Calculated properties

Task: estimate the r²SCAN result for Y2ScAl2 in P4/mbm.
Answer: width of the energy range where the principal components of Re ε differ in sign 0.00 eV and ⟨ε2^inter⟩ (800–2500 nm) 43

Q: What does r²SCAN give for CaMgRh in #62?
A: The width of the energy range where the principal components of Re ε differ in sign is 0.00 eV and the ⟨ε2^inter⟩ (800–2500 nm) is 34.